{"compound": "isolated neutral S–Kr diatomic system", "system": "Kr → S (at rest), vs. E_lab, classical scattering on the repulsive part of V(r), lowest state found", "method": "scalar-relativistic r²SCAN", "remark": "not checked against measurements", "Sn(E = 361 eV) [eV Å²]": 573, "Sn(E = 1084 eV) [eV Å²]": 1010, "Sn(E = 3614 eV) [eV Å²]": 1600, "Sn(E = 10841 eV) [eV Å²]": 2270}
{"compound": "an isolated pair of neutral He and Kr atoms", "system": "lowest electronic state found, classical scattering by the repulsive part of the potential, Kr striking He at rest, by laboratory energy", "method": "scalar-relativistic r²SCAN", "remark": "this method missed its lab check on noble gases' repulsion below 80 eV", "Sn(E = 2194 eV) [eV Å²]": 313, "Sn(E = 6581 eV) [eV Å²]": 438, "Sn(E = 21936 eV) [eV Å²]": 528, "Sn(E = 65808 eV) [eV Å²]": 555}
{"compound": "isolated neutral H–Cr diatomic system", "system": "H → Cr (at rest), vs. E_lab, classical scattering on the repulsive part of V(r), lowest state found", "method": "scalar-relativistic r²SCAN", "remark": "not checked against measurements", "Sn(E = 102 eV) [eV Å²]": 2.97, "Sn(E = 306 eV) [eV Å²]": 4.05, "Sn(E = 1019 eV) [eV Å²]": 4.43, "Sn(E = 3058 eV) [eV Å²]": 3.68}
{"compound": "an isolated pair of neutral Ar and Xe atoms", "system": "lowest electronic state found, classical scattering by the repulsive part of the potential, Ar striking Xe at rest, by laboratory energy", "method": "scalar-relativistic r²SCAN", "remark": "this method missed its lab check on noble gases' repulsion below 80 eV", "Sn(E = 130 eV) [eV Å²]": 245, "Sn(E = 391 eV) [eV Å²]": 419, "Sn(E = 1304 eV) [eV Å²]": 675, "Sn(E = 3913 eV) [eV Å²]": 977}
{"compound": "an isolated pair of neutral C and Re atoms", "system": "lowest electronic state found, classical scattering by the repulsive part of the potential, C striking Re at rest, by laboratory energy", "method": "scalar-relativistic r²SCAN", "remark": "not checked against measurements", "Sn(E = 106 eV) [eV Å²]": 31.2, "Sn(E = 319 eV) [eV Å²]": 57.6, "Sn(E = 1065 eV) [eV Å²]": 96.2, "Sn(E = 3194 eV) [eV Å²]": 135}
{"compound": "an isolated pair of neutral Mg and In atoms", "system": "lowest electronic state found, classical scattering by the repulsive part of the potential, In striking Mg at rest, by laboratory energy", "method": "scalar-relativistic r²SCAN", "remark": "not checked against measurements", "Sn(E = 572 eV) [eV Å²]": 612, "Sn(E = 1717 eV) [eV Å²]": 1110, "Sn(E = 5724 eV) [eV Å²]": 1820, "Sn(E = 17172 eV) [eV Å²]": 2590}
{"compound": "isolated neutral Cs–Pb diatomic system", "system": "Pb → Cs (at rest), vs. E_lab, classical scattering on the repulsive part of V(r), lowest state found", "method": "scalar-relativistic r²SCAN", "remark": "not checked against measurements", "Sn(E = 256 eV) [eV Å²]": 797, "Sn(E = 768 eV) [eV Å²]": 1520, "Sn(E = 2559 eV) [eV Å²]": 2910, "Sn(E = 7677 eV) [eV Å²]": 4850}
{"compound": "isolated neutral Rb–Te diatomic system", "system": "Rb → Te (at rest), vs. E_lab, classical scattering on the repulsive part of V(r), lowest state found", "method": "scalar-relativistic r²SCAN", "remark": "not checked against measurements", "Sn(E = 167 eV) [eV Å²]": 452, "Sn(E = 501 eV) [eV Å²]": 823, "Sn(E = 1670 eV) [eV Å²]": 1490, "Sn(E = 5009 eV) [eV Å²]": 2340}
{"compound": "isolated neutral Tc–Sn diatomic system", "system": "Tc → Sn (at rest), vs. E_lab, classical scattering on the repulsive part of V(r), lowest state found", "method": "scalar-relativistic r²SCAN", "remark": "not checked against measurements", "Sn(E = 182 eV) [eV Å²]": 480, "Sn(E = 547 eV) [eV Å²]": 912, "Sn(E = 1825 eV) [eV Å²]": 1700, "Sn(E = 5474 eV) [eV Å²]": 2790}
{"compound": "isolated neutral O–Fe diatomic system", "system": "Fe → O (at rest), vs. E_lab, classical scattering on the repulsive part of V(r), lowest state found", "method": "scalar-relativistic r²SCAN", "remark": "not checked against measurements", "Sn(E = 449 eV) [eV Å²]": 302, "Sn(E = 1347 eV) [eV Å²]": 536, "Sn(E = 4491 eV) [eV Å²]": 909, "Sn(E = 13472 eV) [eV Å²]": 1180}
{"compound": "isolated neutral He–F diatomic system", "system": "He → F (at rest), vs. E_lab, classical scattering on the repulsive part of V(r), lowest state found", "method": "scalar-relativistic r²SCAN", "remark": "not checked against measurements", "Sn(E = 121 eV) [eV Å²]": 20.7, "Sn(E = 363 eV) [eV Å²]": 28.4, "Sn(E = 1211 eV) [eV Å²]": 31.7, "Sn(E = 3632 eV) [eV Å²]": 25.5}
{"compound": "an isolated pair of neutral Ti and Os atoms", "system": "lowest electronic state found, classical scattering by the repulsive part of the potential, Os striking Ti at rest, by laboratory energy", "method": "scalar-relativistic r²SCAN", "remark": "not checked against measurements", "Sn(E = 497 eV) [eV Å²]": 620, "Sn(E = 1492 eV) [eV Å²]": 1240, "Sn(E = 4974 eV) [eV Å²]": 2410, "Sn(E = 14922 eV) [eV Å²]": 3910}